Calculated properties

Task: estimate the HISS result for a regular Si-O bond near the interface of SiO2 on Si0.75Ge0.25(001) strained to Si (0.8 Å into the amorphous SiO2 from interface 1, total charge 0, reaction: Si-O + H2 → Si-H + H-O) (remark: one path at one site in one model; not checked against measurements).
Answer: energy of the initial state relative to the neutral site alone and H2 in the gas 0.01 eV, energy of the transition state relative to the neutral site alone and H2 in the gas 3.16 eV and energy of the final state relative to the neutral site alone and H2 in the gas 2.37 eV

Q: What does HSE06 give for near-interfacial V_O in an amorphous Al2O3/In3GaZn2O8 bilayer, both layers amorphous (1.3 Å into the amorphous In3GaZn2O8 from interface 1, total charge 0, reaction: the O vacancy + H2 → 2 H on its cations) (remark: one path at one site in one model; an end point may not be fully relaxed; not checked against measurements)?
A: The energy of the initial state relative to the neutral site alone and H2 in the gas is 0.35 eV, the energy of the transition state relative to the neutral site alone and H2 in the gas is 0.97 eV and the energy of the final state relative to the neutral site alone and H2 in the gas is -0.45 eV.

Task: estimate the r²SCAN+rVV10 result for an O vacancy near the interface of amorphous SiO2 on amorphous InGaZnO4 (1.6 Å into the amorphous SiO2 from interface 1, total charge 0, reaction: the O vacancy + H2 → 2 H on its cations) (remark: one path at one site in one model; the bonds that change differ from those named; may include a change elsewhere in the stack; not checked against measurements).
Answer: energy of the initial state relative to the neutral site alone and H2 in the gas -0.13 eV, energy of the transition state relative to the neutral site alone and H2 in the gas 1.50 eV and energy of the final state relative to the neutral site alone and H2 in the gas -0.55 eV

Q: What does HISS give for near-interfacial V_O in an amorphous Al2O3/InGa3Zn2O8 bilayer, both layers amorphous (2.6 Å into the amorphous InGa3Zn2O8 from interface 1, total charge 0, reaction: the O vacancy + H2 → 2 H on its cations) (remark: one path at one site in one model; not checked against measurements)?
A: The energy of the initial state relative to the neutral site alone and H2 in the gas is 0.36 eV, the energy of the transition state relative to the neutral site alone and H2 in the gas is 1.53 eV and the energy of the final state relative to the neutral site alone and H2 in the gas is 0.06 eV.

Q: What does r²SCAN give for a regular Si-N bond near the interface of Si3N4 on the polar faces of GaN (1.1 Å into the amorphous Si3N4 from interface 2, the N face, (000-1), of GaN against Si3N4, total charge 0, reaction: Si-N + H2 → Si-H + H-N) (remark: one path at one site in one model; the bonds that change differ from those named; not checked against measurements)?
A: The energy of the initial state relative to the neutral site alone and H2 in the gas is 0.13 eV, the energy of the transition state relative to the neutral site alone and H2 in the gas is 2.52 eV and the energy of the final state relative to the neutral site alone and H2 in the gas is 0.28 eV.

Task: estimate the r²SCAN result for a regular Al-O bond near the interface of amorphous Al2O3 on amorphous InGaZnO4 (0.8 Å into the amorphous Al2O3 from interface 2, total charge 0, reaction: Al-O + H2 → Al-H + H-O) (remark: one path at one site in one model; not checked against measurements).
Answer: energy of the initial state relative to the neutral site alone and H2 in the gas 0.69 eV and energy of the final state relative to the neutral site alone and H2 in the gas 1.25 eV

Q: What does RPBE give for intact Hf–O bond near the amorphous HfO2/amorphous InGaZn4O7 interface (1.7 Å into the amorphous HfO2 from interface 2, total charge 0, reaction: Hf-O + H2 → Hf-H + H-O) (remark: one path at one site in one model; not checked against measurements)?
A: The energy of the initial state relative to the neutral site alone and H2 in the gas is 2.53 eV, the energy of the transition state relative to the neutral site alone and H2 in the gas is 2.82 eV and the energy of the final state relative to the neutral site alone and H2 in the gas is 2.26 eV.

Task: estimate the RPBE result for near-interfacial V_O in an amorphous HfO2/In3GaZn2O8 bilayer, both layers amorphous (1.4 Å into the amorphous HfO2 from interface 2, total charge 0, reaction: the O vacancy + H2 → 2 H on its cations) (remark: one path at one site in one model; the H2 is bound to the site; the start is hardly a minimum; not checked against measurements).
Answer: energy of the initial state relative to the neutral site alone and H2 in the gas 1.49 eV

Q: What does RPBE give for an O vacancy near the amorphous SiO2/β-Ga2O3(-201) interface (1.0 Å into the β-Ga2O3 from interface 1, total charge 0, reaction: the O vacancy + H2 → 2 H on its cations) (remark: one path at one site in one model; a lower spin state wasn't relaxed; not checked against measurements)?
A: The energy of the initial state relative to the neutral site alone and H2 in the gas is 2.36 eV and the energy of the final state relative to the neutral site alone and H2 in the gas is -0.53 eV.

Task: estimate the RPBE result for a regular Zn-O bond near the interface of amorphous HfO2 on amorphous InGa3Zn2O8 (0.3 Å into the amorphous HfO2 from interface 1, total charge 0, reaction: Zn-O + H2 → Zn-H + H-O) (remark: one path at one site in one model; the bonds that change differ from those named; not checked against measurements).
Answer: energy of the initial state relative to the neutral site alone and H2 in the gas 1.08 eV and energy of the transition state relative to the neutral site alone and H2 in the gas 1.13 eV

Task: estimate the r²SCAN+rVV10 result for non-defect Ge–Ge bond near the interface of Ge(001) covered by GeO2 (1.1 Å into the Ge from interface 1, total charge 0, reaction: Ge-Ge + H2 → Ge-H + H-Ge) (remark: one path at one site in one model; the reactants have a lower arrangement; not checked against measurements).
Answer: energy of the initial state relative to the neutral site alone and H2 in the gas 0.62 eV

Task: estimate the r²SCAN result for a missing oxygen atom near the interface of o-Hf0.5Zr0.5O2(100) on a-Al2O3 (0.0 Å into the amorphous Al2O3 from interface 1, total charge 0, reaction: among the atoms of the O vacancy + H2, a step that breaks Al-H and Al-H and forms Zr-H and Hf-H) (remark: one path at one site in one model; not checked against measurements).
Answer: energy of the initial state relative to the neutral site alone and H2 in the gas -1.26 eV

Q: What does r²SCAN+rVV10 give for intact In–O bond near the amorphous HfO2/amorphous In2O3 interface (1.1 Å into the amorphous In2O3 from interface 2, total charge 0, reaction: In-O + H2 → In-H + H-O) (remark: one path at one site in one model; an end point may not be fully relaxed; not checked against measurements)?
A: The energy of the initial state relative to the neutral site alone and H2 in the gas is 0.61 eV, the energy of the transition state relative to the neutral site alone and H2 in the gas is 0.87 eV and the energy of the final state relative to the neutral site alone and H2 in the gas is 0.22 eV.

Q: What does HISS give for a regular Hf-O bond near the interface of HfO2/nitrided SiO2 on Si(001) (1.1 Å into the amorphous SiO2 from interface 2, the first interface of SiO2 with HfO2, total charge 0, reaction: Hf-O + H2 → Hf-H + H-O) (remark: one path at one site in one model; the bonds that change differ from those named; an end point may not be fully relaxed; not checked against measurements)?
A: The energy of the initial state relative to the neutral site alone and H2 in the gas is 0.10 eV, the energy of the transition state relative to the neutral site alone and H2 in the gas is 2.53 eV and the energy of the final state relative to the neutral site alone and H2 in the gas is 1.69 eV.

Q: What does HSE06+D3(BJ) give for an S vacancy near the interface of amorphous SiO2 on monolayer MoS2 (1.5 Å into the monolayer MoS2 from interface 1, total charge 0, reaction: the S vacancy + H2 → 2 H on its cations) (remark: one path at one site in one model; not checked against measurements)?
A: The energy of the initial state relative to the neutral site alone and H2 in the gas is -0.17 eV and the energy of the final state relative to the neutral site alone and H2 in the gas is -0.55 eV.

Q: What does r²SCAN give for a regular Si-O bond near the interface of Si4O5N2 on Si(001) (0.7 Å into the Si from interface 1, total charge 0, reaction: Si-O + H2 → Si-H + H-O) (remark: one path at one site in one model; not checked against measurements)?
A: The energy of the initial state relative to the neutral site alone and H2 in the gas is 0.49 eV, the energy of the transition state relative to the neutral site alone and H2 in the gas is 1.71 eV and the energy of the final state relative to the neutral site alone and H2 in the gas is 0.46 eV.

Task: estimate the HISS result for an O vacancy near the interface of nitrided SiO2 on Si(001) (1.2 Å into the amorphous SiO2 from interface 1, total charge 0, reaction: Si-Si + H2 → Si-H + H-Si) (remark: one path at one site in one model; not checked against measurements).
Answer: energy of the initial state relative to the neutral site alone and H2 in the gas 0.05 eV, energy of the transition state relative to the neutral site alone and H2 in the gas 2.50 eV and energy of the final state relative to the neutral site alone and H2 in the gas 0.08 eV

Task: estimate the HSE06 result for oxygen vacancy (V_O) in the vicinity of the Al2O3/Si(001) interface (0.2 Å into the amorphous Al2O3 from interface 1, the upper (001) face of Si against Al2O3, total charge 0, reaction: among the atoms of the O vacancy + H2, a step that breaks Si-Si, Al-O, O-Al, O-Al and H-H and forms Si-H, Si-H, Si-H and Al-H) (remark: one path at one site in one model; not checked against measurements).
Answer: energy of the initial state relative to the neutral site alone and H2 in the gas 0.31 eV and energy of the final state relative to the neutral site alone and H2 in the gas 0.90 eV

Q: What does HSE06 give for a regular Si-O bond near the interface of HfO2/SiO2 on Si0.75Ge0.25(001) strained to Si (0.5 Å into the amorphous SiO2 from interface 1, the upper (001) face of Si0.75Ge0.25 against SiO2, total charge 0, reaction: Si-O + H2 → Si-H + H-O) (remark: one path at one site in one model; may include a change elsewhere in the stack; the reactants have a lower arrangement; not checked against measurements)?
A: The energy of the initial state relative to the neutral site alone and H2 in the gas is 0.15 eV.

Q: What does HISS give for near-interfacial V_O in an amorphous HfO2/SiO2 bilayer, both layers amorphous (5.5 Å into the amorphous HfO2 from interface 1, total charge 0, reaction: the O vacancy + H2 → 2 H on its cations) (remark: one path at one site in one model; not checked against measurements)?
A: The energy of the initial state relative to the neutral site alone and H2 in the gas is 0.47 eV, the energy of the transition state relative to the neutral site alone and H2 in the gas is 0.61 eV and the energy of the final state relative to the neutral site alone and H2 in the gas is -1.82 eV.

Task: estimate the RPBE result for an O vacancy near the interface between amorphous Al2O3 and bixbyite In2O3(001), Al2O3 on top (2.5 Å into the bixbyite In2O3 from interface 2, total charge 0, reaction: the O vacancy + H2 → 2 H on its cations) (remark: one path at one site in one model; not checked against measurements).
Answer: energy of the initial state relative to the neutral site alone and H2 in the gas 1.51 eV, energy of the transition state relative to the neutral site alone and H2 in the gas 2.01 eV and energy of the final state relative to the neutral site alone and H2 in the gas 0.96 eV

Q: What does RPBE give for intact Hf–O bond near the amorphous HfO2/amorphous InGaZnO4 interface (1.5 Å into the amorphous HfO2 from interface 2, total charge 0, reaction: Hf-O + H2 → Hf-H + H-O) (remark: one path at one site in one model; not checked against measurements)?
A: The energy of the initial state relative to the neutral site alone and H2 in the gas is 1.95 eV and the energy of the final state relative to the neutral site alone and H2 in the gas is 2.31 eV.

Task: estimate the r²SCAN+rVV10 result for an O vacancy near the HfO2/SiO2/Si0.5Ge0.5(001) interface (Si0.5Ge0.5 strained to Si) (0.3 Å into the Si0.5Ge0.5 from interface 1, the upper (001) face of Si0.5Ge0.5 against SiO2, total charge 0, reaction: Si-Si + H2 → Si-H + H-Si) (remark: one path at one site in one model; not checked against measurements).
Answer: energy of the initial state relative to the neutral site alone and H2 in the gas -0.35 eV, energy of the transition state relative to the neutral site alone and H2 in the gas 2.02 eV and energy of the final state relative to the neutral site alone and H2 in the gas 0.54 eV